- amorphous Sb48Ge16Te36: r2SCAN+rVV10 (remark: a learned potential made the glass; this method failed its lab check; its conductivities tend to be low) κAF at 100 K 0.137 W/(m·K), κAF at 150 K 0.142 W/(m·K), κAF at 200 K 0.144 W/(m·K), κAF at 250 K 0.145 W/(m·K), κAF at 400 K 0.146 W/(m·K), κAF at 500 K 0.147 W/(m·K)
- a-Al0.54Hf0.32Zr0.14O1.73: r2SCAN+rVV10 (remark: a learned potential made the glass; this method failed its lab check; its conductivities tend to be low) κAF at 100 K 0.399 W/(m·K), κAF at 150 K 0.600 W/(m·K), κAF at 200 K 0.758 W/(m·K), κAF at 250 K 0.877 W/(m·K), κAF at 400 K 1.08 W/(m·K), κAF at 500 K 1.14 W/(m·K)
- a-Hf0.75Ti0.16Sr0.09O1.91: r2SCAN+rVV10 (remark: a learned potential made the glass; this method failed its lab check; its conductivities tend to be low) κAF at 100 K 0.395 W/(m·K), κAF at 150 K 0.547 W/(m·K), κAF at 200 K 0.663 W/(m·K), κAF at 250 K 0.748 W/(m·K), κAF at 400 K 0.887 W/(m·K), κAF at 500 K 0.929 W/(m·K)
- amorphous Si62N38 at 2.821 g/cm³: r2SCAN+rVV10 (remark: a learned potential made the glass; this method failed its lab check; its conductivities tend to be low) κAF at 600 K 1.17 W/(m·K)